{"formula": "trigonal Te", "sg": "P3_121", "case": "copper interstitial", "xc": "HSE06", "d_min(Cu–Te), q = +1 [Å]": 2.61}
{"formula": "bixbyite In2O3", "sg": "Ia-3", "case": "N on O's site next to N on O's site, charge +3, spin 1/2, about C1 symmetry, nucleus: In with 5 O at 2.09 to 2.20 Å and 1 N at 2.45 Å, 2.45 Å from the atom with the most spin", "xc": "PBEsol on HSE06 geometries", "remark": "the isotropic part lacks core polarization", "A_iso(¹¹⁵In) [MHz]": 174, "¹¹⁵In dipolar hyperfine coupling T (A∥ = A_iso + 2T) [MHz]": 18.9}
{"formula": "gaseous HfCp2H⁻", "case": "triplet, anion of: bis(cyclopentadienyl)hydridohafnium", "xc": "ωB97X-D3(BJ)", "remark": "a ground state's spin is unsure; more diffuse functions might bind the anion more", "zero-point vibrational energy (ZPVE) [eV]": 4.664}
{"formula": "InGaZnO4 (amorphous, quench rate = 270 K/ps)", "case": "Zn atom (with a share of the trapped electrons; neighbours O at 1.89 and 1.94 Å; nearest metal Ga at 2.54 Å; 1.62 Å from the defect) at an O vacancy (charge 0; the missing O was bonded to 2 Ga and 1 Zn; nearest metals Zn at 1.6 Å, Ga at 1.8 Å, Ga at 1.8 Å, Zn at 3.2 Å and In at 3.4 Å)", "xc": "LAK on r2SCAN geometries", "remark": "such values missed their lab check; a learned potential made the glass", "C_Q(⁶⁷Zn) [MHz]": 42.3, "electric-field-gradient (EFG) asymmetry η": 0.28}
{"formula": "GaAs:N (F-43m, [N] = 1.4×10²¹ cm⁻³, 6.25% of the As sublattice)", "case": "periodic neutral impurities, r2SCAN lattice of the undoped host, spin-orbit coupling neglected", "xc": "r²SCAN", "remark": "the same calculation in HSE06 missed its lab check", "theoretical ΔEg on doping (host-like band edges) [eV]": -0.661}
{"formula": "SiCl2I⁺ + Br dissociation pathway of isolated SiCl2BrI⁺", "xc": "ωB97M-V//ωB97X-D3(BJ)", "remark": "not checked against measurements", "reaction energy for dissociation at 0 K [eV]": 1.55}
{"formula": "In-site Al with added H close to the a-HfO2/a-In2O3 interface", "case": "distance from interface 1 into the amorphous In2O3: 3.0 Å", "xc": "r²SCAN", "remark": "one site in one model; the glass itself may hold the carrier; the same calculation in HSE06 missed its lab check", "+3/+1 trap level above the valence band edge of amorphous In2O3 [eV]": 0.60}
{"formula": "alpha-Al2O3", "sg": "R-3c", "case": "carbon at the oxygen position, -2 charge state, 1 × 10²⁰ defects per cm³, excluding scattering by free carriers, isotropic average", "xc": "HSE06 (partly with r2SCAN force constants) + T-matrix and Boltzmann transport", "remark": "the same calculation in r2SCAN missed its lab check on dopants that give free carriers; the defect's scattering is probably a little low; the change in the bonds probably reaches beyond the atoms calculated", "κ_lat at 300 K with boundary scattering (L = 20 nm) [W/(m K)]": 11.1, "κ_lat at 300 K with boundary scattering (L = 100 nm) [W/(m K)]": 18.1, "κ_lat at 300 K with boundary scattering (L = 1000 nm) [W/(m K)]": 27.0}
{"formula": "Pca2₁ ZrO2 with 6.25% Sc on cation sites, compensated by vacancies on 1.56% of O sites", "case": "(111) film, εxx = εyy = +1%, single SQS cell (Zr30Sc2O63), lowest unconstrained switching pathway found, 32 f.u. switched", "xc": "HSE06 on r2SCAN+rVV10 geometries", "remark": "not checked against measurements", "polarisation switching barrier [meV per formula unit]": 27.1}
{"formula": "Si32P4O74 supercell representing PSG with Si/P = 8", "case": "reaction P-O + HF → P-F + H-O of one molecule with one P-O bond, for one 1.57 Å bond taken as typical, with O (linking 1 P and 1 Si at 132°) displaced from the attacked P (4-fold coordinated by O)", "xc": "rev-vdW-DF2 on r2SCAN+rVV10 geometries", "remark": "the same calculation in r2SCAN+rVV10 missed its lab check on reaction energies; the glass is a bond-switching model", "overall reaction energy from the free gas molecule and guest-free glass to the product (negative if downhill) [eV]": -0.01}
{"formula": "gas-phase silyl group transfer between SiH3N(CH3)2 and Si2H6 producing CH3N(CH3)SiH2SiH3 and SiH4", "xc": "CCSD(T)//ωB97X-D3(BJ)", "remark": "not checked against measurements", "Δ‡H at 298 K (singlet PES, referenced to separated reactants) [kJ mol⁻¹]": 230.8}
{"formula": "amorphous In-Ga mixed oxide with a molar In-to-Ga ratio of 2:1", "case": "O atom (of a hydroxyl; neighbours In at 2.08 Å (which has 4 O), In at 2.14 Å (6 O); H at 1.025 Å; 1.03 Å from the defect) at an O vacancy holding two H (charge +2; as one H on metal and a hydroxyl; the missing O was bonded to 3 In and 1 Ga; nearest metals In at 2.1 Å, Ga at 2.1 Å, In at 2.4 Å, In at 2.6 Å and In at 3.3 Å)", "xc": "LAK ΔSCF on r2SCAN geometries", "remark": "a learned potential made the glass; without the cell's charged background, about 0.2 eV higher per unit of positive charge", "O 1s core-level binding energy shift relative to the O average in the defect-free film [eV]": 1.19}
{"formula": "clean GaN (10-10) facet", "case": "neutral Zn atom on Ga's site, surface supercell of 1.32 nm²", "xc": "rev-vdW-DF2//r2SCAN+rVV10", "remark": "r2SCAN+rVV10 missed its lab check; a carrier lies partly on the slab's underside", "segregation energy from the 6th layer to the outermost layer, negative when segregation is favoured [eV]": -0.86, "segregation energy from the sixth atomic layer to the second atomic layer, negative if favourable [eV]": 0.06, "energy change on moving the atom from the sixth layer to the third layer [eV]": -0.29, "segregation energy from the sixth to the fourth atomic layer, negative if favourable [eV]": -0.03}
{"formula": "polar orthorhombic (Pca21) ZrO2 with Ge on 6.25% of the cation sites, with the dopants filling adjacent cation planes in turn, normal to the polar phase's b axis", "case": "stress-free, Zr30Ge2O64 cell, single domain, axis 1 the long one and 3 along the polarization as counted from fluorite", "xc": "GGA-PBEsol", "remark": "not checked against measurements", "piezoelectric strain constant d33 [pm/V]": -3.5, "piezoelectric strain constant d31 [pm/V]": -3.1, "piezoelectric strain constant d32 [pm/V]": -3.6, "piezoelectric strain constant d15 [pm/V]": -6.4, "piezoelectric strain constant d24 [pm/V]": 13.3, "substrate-clamped piezoelectric response d33,f along c [pm/V]": -5.49}
{"formula": "amorphous Si3N4 with 4.3×10¹⁴ cm⁻² NH2 and 4.3×10¹⁴ cm⁻² NH", "case": "reaction [C4H10N]H* + Ru(EtCp)2 → [C4H10N]Ru(EtCp)* + EtCpH (Ru(EtCp)2 = bis(ethylcyclopentadienyl)ruthenium) at a full inhibitor layer of butylamine (bound by BuNH2 → C4H11N*; 1.7 per nm²), less one molecule per cell,, supercell area of 1.16 nm²", "xc": "ωB97M-V//r2SCAN+rVV10", "remark": "not checked against measurements; from a constrained structure, not a true saddle; its edge-sharing tetrahedra may be unusually reactive; one patch of a glass that a learned potential made; the slab has a lower form", "saddle-point energy relative to the isolated reactants [eV]": 4.02, "ΔE‡ (from the adsorbed state) [eV]": 5.21}
{"formula": "gaseous Co(iPr-amd)3", "case": "iPr-amd: N,N'-diisopropylacetamidinato", "xc": "ωB97M-V//PBE0-D3(BJ)", "triplet energy relative to the singlet state [kJ mol⁻¹]": 64.5}
{"formula": "adsorbate-free amorphous HfO2", "case": "ligand transfer O* + SiF4 → O-SiF3* + F*, which hands F to a top Hf atom (originally bonded to 5 O), cell area 1.19 nm²", "xc": "ωB97M-V//r2SCAN+rVV10", "remark": "not checked against measurements; a ligand has nearly transferred in the adsorbed state; one patch of a glass that a learned potential made", "reactant adsorption energy before reaction (negative means binding) [eV]": -2.49}
{"formula": "am-Ga2O3", "case": "Ga atom (neighbours O at 1.82, 1.84, 1.84 and 1.87 Å; nearest metal Ga at 3.06 Å; 4.54 Å from the defect) at an O vacancy (charge +1; the missing O was bonded to 3 Ga; nearest metals Ga at 1.7 Å, Ga at 2.5 Å, Ga at 2.6 Å, Ga at 3.6 Å and Ga at 3.6 Å)", "xc": "r²SCAN", "remark": "not checked against measurements; a learned potential made the glass; this method's Ga and In couplings were 30 to 70% too small in two measured radicals; the isotropic part lacks core polarization; this form is never the stable one in HSE06", "⁶⁹Ga isotropic hyperfine coupling constant [MHz]": 53.5, "principal value of A(⁶⁹Ga) with the smallest magnitude [MHz]": 51.3, "principal value of A(⁶⁹Ga) with the second-largest magnitude [MHz]": 51.8, "principal ⁶⁹Ga hyperfine coupling constant of largest magnitude [MHz]": 57.3}
{"formula": "neutral N atom interacting with a neutral Br atom in vacuum", "case": "lowest state found, V(r)/(Z_1Z_2e²/4πε_0r)", "xc": "scalar-relativistic r2SCAN", "remark": "not checked against measurements", "φ(r = 0.125 Å)": 0.407, "φ(r = 0.15 Å)": 0.352, "φ(r = 0.2 Å)": 0.269, "φ(r = 0.25 Å)": 0.216, "φ(r = 0.3 Å)": 0.176, "φ(r = 0.35 Å)": 0.140}
{"formula": "O2CH⁻ + Rh DEA channel of gaseous Rh(O2CH)", "xc": "ωB97M-V//ωB97X-D3(BJ)", "remark": "not checked against measurements; a ground state's spin is unsure; an atom's spin-orbit lowering may be too small", "Eth (thermochemical, 0 K) [eV]": 0.46}
{"formula": "cluster of 4 Mo atoms on α-cristobalite SiO2(101) terminated by 2.4 OSi(CH3)3 and 2.4 OH groups per square nanometer", "case": "most stable configuration found, no reaction with the surface", "xc": "r2SCAN+rVV10", "remark": "this method missed its lab check; an atom lies within the surface; may include a change of the surface itself; rests on an intact structure that is metastable against reacting with the surface", "energy released per atom when isolated adatoms aggregate into the cluster (positive if exothermic) [eV]": 1.98, "dissociation energy for loss of one atom as an isolated adatom [eV]": 3.50}
{"formula": "one Ir atom on defect-free freestanding single-layer 1H-WS2", "xc": "rev-vdW-DF2 on r2SCAN+rVV10 geometries", "remark": "not checked against measurements", "trans-sheet penetration energy barrier measured from the as-landed position [eV]": 3.78}
{"formula": "amorphous InGaZnO_x (In/Ga/Zn molar ratio 1/2/1)", "case": "In atom (with a share of the trapped electrons; neighbours O at 2.11, 2.19, 2.34 and 2.43 Å; H at 2.22 Å; nearest metal Ga at 2.60 Å; 2.13 Å from the defect) at an O vacancy holding one H (charge -1; as H on metal; the missing O was bonded to 1 In, 1 Ga and 1 Zn; nearest metals Ga at 1.7 Å, In at 2.1 Å, Zn at 2.5 Å, Ga at 2.9 Å and Ga at 3.1 Å)", "xc": "r2SCAN ΔSCF", "remark": "not checked against measurements; a learned potential made the glass; it may ionize in a larger cell; metals trap two of the electrons, and in HSE06 such forms are almost never as stable as charge +1; without the cell's charged background, about 0.2 eV higher per unit of positive charge", "In 3d core-level binding energy shift relative to the In average in the defect-free film [eV]": -0.60}
{"formula": "RuAl(110) (clean surface)", "case": "Si atom (in SiH; bonded to H, and to 2 Ru of the surface) of reacted SiH3 (split into SiH (on Ru) and 2 × H (on Ru)), θ = 1.00 nm⁻²", "xc": "r2SCAN on r2SCAN+rVV10 geometries", "remark": "other products may be lower", "ground-state Bader charge of Si [e]": 1.13, "atoms-in-molecules (AIM) charge on Si with the core vacancy present and its charge counted [e]": -0.03, "ΔN_Bader of the adsorbate (core-hole state minus ground state, overestimates charge transfer)": 1.81}
{"formula": "TaCl5⁻ + H2O⁺ ion-pair channel of gas-phase TaCl5(OH2) under electron impact", "xc": "B2GP-PLYP-D3(BJ)//ωB97X-D3(BJ)", "remark": "not checked against measurements", "Eth (thermochemical, 0 K) [eV]": 10.74}
{"formula": "ionizing collision of an electron with a free TaCl5 molecule producing TaCl4 + Cl⁺ + 2e", "xc": "ωB97M-V//ωB97X-D3(BJ)", "remark": "not checked against measurements", "Eth (thermochemical, 0 K) [eV]": 16.50}
{"formula": "TiSi", "sg": "Pnma", "case": "(101) surface plane, outer planes as cut: Si/Si/TiSi/Ti at depths of 0.0/0.8/1.2/2.2 Å, axes: 6.5 × 3.6 × 5.0 Å", "xc": "RPBE//rev-vdW-DF2", "remark": "not checked against measurements", "surface energy γ (at mid-range chemical potentials) [J/m^2]": 1.9}
{"formula": "the reaction CH3C(O)2CHC(CH3)O* → acac* + O* on Mo(111)", "case": "acac: acetylacetonate", "xc": "optB88-vdW//rev-vdW-DF2", "remark": "the same calculation in rev-vdW-DF2 missed its lab check", "activation energy from the adsorbed reactant [eV]": 0.41}
{"formula": "Cl segregant at the Ta-terminated Mo(110)/WC-type TaN(0001) coincidence interface", "case": "Γ = 1/1.05 atoms/nm², 15:14 interface supercell, twisted by 0.4°, TaN lattice strained 1.4% and -0.7%", "xc": "RPBE", "remark": "the same calculation in r2SCAN missed its lab check; an idealized interface, with no sites tried inside the TaN", "Rice-Wang change in work of separation per solute atom, solute on the TaN fracture surface (negative if embrittling) [eV]": -6.18}
{"formula": "transfer of one chlorine atom from adsorbed MoOCl4 to the Mo/N-terminated β-Mo2N(001) surface to leave adsorbed MoOCl3", "xc": "harmonic transition-state theory on r2SCAN+rVV10//rev-vdW-DF2", "remark": "the same calculation in rev-vdW-DF2 missed its lab check on barriers; it probably has a faster way to split", "log10 kf(200 °C) in s⁻¹": 11.6, "log10 kf(300 °C) in s⁻¹": 11.8, "log10 kf(400 °C) in s⁻¹": 12.0, "base-10 logarithm of the per-site reverse rate constant in s⁻¹ at 300 °C and unit coverages": 2.8, "log10 of the reaction probability per gas-surface collision at 300 °C": 0.0}
{"formula": "clean Ru(0001) surface", "case": "N atom (bonded to H, C and N, and to Ru of the surface) of intact adsorbed 1,2,4-triazole, θ = 0.99 nm⁻²", "xc": "r2SCAN ΔSCF on r2SCAN+rVV10 geometries", "remark": "not checked against measurements", "core-level N 1s binding-energy shift (relative to N bonded to H, C and N in gaseous triazole, after adding the adsorbate-free surface's work function) [eV]": -1.99, "initial-state part of the N 1s shift (relative to N bonded to H, C and N in gaseous triazole, after adding the adsorbate-free surface's work function) [eV]": 1.30, "final-state (screening) part of the N 1s shift (relative to N bonded to H, C and N in gaseous triazole, after adding the adsorbate-free surface's work function) [eV]": -3.29}
{"formula": "non-crystalline TiO2 with 4.1 surface OH groups per square nanometer", "case": "reaction O-H* + Mo(NtBu)2(NMe2)2 → O-Mo(NtBu)2(NMe2)* + HNMe2 (Mo(NtBu)2(NMe2)2 = bis(tert-butylimido)bis(dimethylamido)molybdenum), supercell area of 1.46 nm²", "xc": "r2SCAN+rVV10", "remark": "not checked against measurements; one patch of a glass that a learned potential made", "energy change of reaction from isolated reactants to adsorbed products [eV]": -2.63, "overall reaction energy, separated reactants to separated products [eV]": -0.93, "desorption energy E_des of the gas-phase product [eV]": 1.70}